First-principles data

compound & space group & case & method & result \\
\hline
wolframite-type indium vanadate & P2/c & (11$\bar{1}$) slab & r²SCAN+rVV10 & γ$_{surf}$ 1.02 J/m² \\
Sc$_{3}$GeSi$_{4}$ & Amm2 & - & r²SCAN & formation energy -0.61 eV/atom \\
Ti2FeCo3GaGe & P4/nmm & - & r²SCAN & ρ$_{calc}$ 7.97 g/cm3; energy relative to competing phases 39 meV/atom; atomisation energy per atom 4.81 eV/atom; electronic density of states at the Fermi level N(E$_{F}$) 0.28 per eV per atom \\
Cs$_{2}$Zr$_{9}$Ru$_{12}$Al$_{5}$Sb$_{2}$ & P$\bar{4}$m2 & - & PBEsol & formation energy -0.61 eV/atom \\
TiFeCoAl & F-43m & (110) surface, no spin & r²SCAN & work function φ 4.54 eV \\
Na$_{2}$Mg$_{3}$Fe$_{5}$O$_{10}$ & P$\bar{1}$ & - & r²SCAN+U+rVV10 & largest atom-resolved magnetic moment 3.94 μ_B; spontaneous magnetization 0.00 T; min(E$_{non}$-FM) − E$_{FM}$ -37 meV per magnetic atom \\
tin(IV) pyrophosphate & P$\bar{1}$ & - & G0W0 from r²SCAN & calculated G₀W₀ quasiparticle band gap 7.95 eV \\
Ba$_{6}$Ti$_{4}$Nb$_{4}$O$_{19}$ & Fmm2 & - & r²SCAN & atomic volume 13.8 Å3/atom \\